Simulation summary

Compound, Space group, System, Method, Remark, Result
Cs2Tl3IBr4, "Cm, #8", -, hybrid DFT (HSE06), -, average distance from I to its 2 nearest neighbors 3.397 Å; average distance from Br to its 2 nearest neighbors 3.321 Å
Ru3GeSi2, "P4/mmm, #123", "neutral vacancy on the Ru sublattice (14-fold site), 24-atom simulation cell, with respect to the elemental phases", OFR2, doubtful: it includes the strain energy of another functional's geometry, energy of formation 1.82 eV
TiInNi2O6, R3, -, DFT (r2SCAN), -, "density of states N(E) averaged over approximately E_F ± 0.4 eV 0.205 states/eV per atom; spin polarization around the Fermi energy 99.05 %; maximum atom-resolved spin moment 1.363 μB; energy of mixing ΔE_mix (reference states: InNiO3 and TiNiO3, both in space group R3c) 10.81 meV/atom"
CaLa2O2, "I4/mmm, #139", "(100) slab, 8.2 Å thick layer", HSE12, -, calculated E_gap 0.00 eV